compound & system & method & remark & result \\
\hline
polar orthorhombic (Pca21) HfO$_2$ with Sc on 6.25% of the cation sites and V on 6.25% of the cation sites & unstressed, a single quasi-random Hf$_{28}$Sc$_2$V$_2$O$_{64}$ supercell, uniform P reversal in which polar and spacer layers trade places & LDA & not checked against measurements; another path to the same state is lower & energy barrier to polarisation reversal, ΔE$_b$ 91.0 meV per formula unit \\
wurtzite AlN with Zn on 25% of the cation sites and Mo on 8.33% of the cation sites & stress-free, one quasi-random Al32Zn12Mo4N48 cell, lowest unconstrained path found for polarization reversal in 48 formula units & LDA & not checked against measurements; an electronic state is unsure; a structure has almost no gap, so the k-mesh may be too coarse & energy barrier to polarisation reversal, ΔE$_b$ 89.0 meV per formula unit \\
wurtzite ZnO doped with 25% Be on the cation sites & (0001) film, +3% biaxial strain, Zn$_{36}$Be$_{12}$O$_{48}$ SQS cell, homogeneous polarization switching via the h-BN-like structure & HSE06 on r2SCAN+rVV10 geometries & not checked against measurements & energy barrier to polarisation reversal, ΔE$_b$ 166.8 meV per formula unit \\
wurtzite Zn$_{0.67}$Mg$_{0.33}$O doped with 16.7% Ca on the cation sites & cell relaxed to zero stress, single Zn$_{24}$Mg$_{16}$Ca$_8$O$_{48}$ SQS, all units switched together via the layered hexagonal phase & HSE06 on r2SCAN+rVV10 geometries & not checked against measurements; probably an upper bound & energy barrier to polarisation reversal, ΔE$_b$ 40.0 meV per formula unit \\
wurtzite GaN with Ca on 8.33% of the cation sites and Zr on 8.33% of the cation sites & (0001) film at -2% biaxial strain, one quasi-random Ga40Ca4Zr4N48 cell, lowest unconstrained path found for polarization reversal in 48 formula units & r2SCAN & not checked against measurements & energy barrier to polarisation reversal, ΔE$_b$ 97.3 meV per formula unit \\
Zn-doped polar orthorhombic ZrO$_2$ (Pca2₁) with Zn on 3.12% of cation sites and charge-compensating vacancies on 1.56% of O sites & (111) film, biaxial strain ε = -2%, one Zr$_{31}$ZnO$_{63}$ quasirandom cell, lowest-lying unconstrained +P to −P path found, 32 f.u. & r2SCAN & not checked against measurements & energy barrier to polarisation reversal, ΔE$_b$ 18.6 meV per formula unit \\
polar orthorhombic (Pca21) HfO$_2$ with Al on 6.25% of the cation sites and Nb on 6.25% of the cation sites & (001) layer under equibiaxial strain of 0%, one Hf$_{28}$Al$_2$Nb$_2$O$_{64}$ special quasi-random cell, domain-wall-free switching with interchange of spacer and polar sublayers & HSE06 on r2SCAN+rVV10 geometries & not checked against measurements; may be too low, as this method's own top may lie elsewhere & energy barrier to polarisation reversal, ΔE$_b$ 33.7 meV per formula unit \\
La-doped polar orthorhombic ZrO$_2$ (Pca2₁) with La on 6.25% of cation sites and charge-compensating vacancies on 1.56% of O sites & (111) epitaxial film, biaxial strain of +1%, alloy modelled by one Zr$_{30}$La$_2$O$_{63}$ SQS, spatially uniform switching by oxygen transit through the metal planes, via Pbcm & LDA & not checked against measurements & energy barrier to polarisation reversal, ΔE$_b$ 131.1 meV per formula unit; energy of the switched state relative to the initial state, with the dopant sites unchanged 1.5 meV per formula unit; ferroelectric polarization P$_s$ along c, half of the total reversal 2P_s 67.3 μC cm⁻² \\